Simulation summary

- free-standing wz-AlN(0001) (bulk space group P6_3mc, thickness of 10 cation layers), 2×2 cell, with 1 × (N³⁻ added on the positive face and N³⁻ taken off on the negative face) per 33 Å² cell: r2SCAN+rVV10 (remark: not checked against measurements) longitudinal surface stress along the 6.20 Å edge of the surface cell (negative if compressive) -0.84 N/m, surface stress τ transverse to the 6.20 Å unit-cell edge (τ > 0 tensile) -0.84 N/m, absolute shear surface stress along the 6.20 Å lattice vector 0.00 N/m